We ran r2SCAN+rVV10 on CuAu(101) bonded to TiN(001) and found that its work of separation W$_{sep}$ is 1.72 J m-2, its W$_{adh}$ (upper limit 2 × metal surface energy) is 1.72 J m-2, its contact angle (CA) is 77 ° and its interfacial distance is 2.62 Å. When R-3m Bi(0001) on P-3m1 PtSe2(0001) is calculated with r2SCAN+rVV10, the work of separation W$_{sep}$ is 0.36 J m-2, the shortest interatomic distance across the interface is 3.21 Å and the work function difference (film minus the substrate) is -0.89 eV. When trigonal La$_2$O$_3$(0001) covered by hexagonal Sc$_5$Si$_3$(0001) is calculated with r2SCAN+rVV10 (remark: this method failed a lab check: work of separation), the work of separation W$_{sep}$ is 1.50 J m-2. When CoAl(110) bonded to Ti-ended Ti$_2$SnC(0001) is calculated with r2SCAN+rVV10, the work of separation W$_{sep}$ is 4.61 J m-2, the W$_{adh}$ (upper limit 2 × metal surface energy) is 4.61 J m-2, the contact angle (CA) is 43 ° and the interfacial distance is 2.27 Å. When X$_1$-La$_2$SiO$_5$(010) covered by fluorite CaF$_2$(111) is calculated with r2SCAN+rVV10, the work of separation W$_{sep}$ is 0.67 J m-2, the shortest interatomic distance across the interface is 2.19 Å and the interface dipole (ID) is -0.04 eV. When tetragonal AgAlSe$_2$(103) covered by tetragonal CuGaTe$_2$(103) is calculated with r2SCAN+rVV10, the ideal work of separation is 1.37 J m-2, the shortest interatomic distance across the interface is 2.43 Å and the interfacial dipole step Δ$_{dip}$ is -0.64 eV. We ran r2SCAN+rVV10 on La(111) on Al-ended Ti2AlC(0001) (211 MAX structure) and found that its work of separation W$_{sep}$ is 2.38 J m-2, its W$_{adh}$ (upper limit 2 × metal surface energy) is 1.70 J m-2, its contact angle (CA) is 0 ° and its interfacial distance is 2.54 Å. When cubic MgAl$_2$O$_4$(110) covered by cubic PbTe(110) is calculated with r2SCAN+rVV10, the work of separation W$_{sep}$ is 0.63 J m-2, the shortest interatomic distance across the interface is 2.30 Å and the interface dipole (ID) is 0.08 eV.